First-principles data

Task: estimate the r2SCAN on r2SCAN+rVV10 geometries result for an N atom (in C12H34HfN4; bonded to H, 2 C and Hf; donating an H bond to O; N-C 1.48 Å, N-Hf 2.30 Å) of reacted Hf(NEtMe)4 (turned into C12H34HfN4 (with H2 from the slab, on O)) on α-cristobalite SiO2(101) with 4.9 Q³ silanols/nm² (coverage 0.61 per nm²) (remark: other products may be lower).
Answer: Bader charge on N in the ground state -1.26 e, net Bader charge of the core-ionized nitrogen atom, core-hole charge included -1.23 e and screening electrons gained by the adsorbate with the core hole (Bader count, which overstates charge transfer) 0.11

Task: estimate the HSE06 on r2SCAN geometries result for an In atom (neighbours O at 2.03, 2.10, 2.11 and 2.17 Å; nearest metal Zn at 2.95 Å; 2.18 Å from the defect) at an O vacancy (charge +1; the missing O was bonded to 3 In; nearest metals In at 2.2 Å, In at 2.3 Å, In at 3.0 Å, Zn at 3.2 Å and In at 3.7 Å) in low-density amorphous structure of InGaZnO4 at 4.75 grams per cubic centimetre (remark: a learned potential made the glass; this form is never the stable one in HSE06).
Answer: integrated s spin density within the atom's PAW sphere 0.056 electrons, p component of the local spin magnetization in the PAW sphere 0.029 electrons and atomic d spin population ρ_d within the PAW radius 0.007 electrons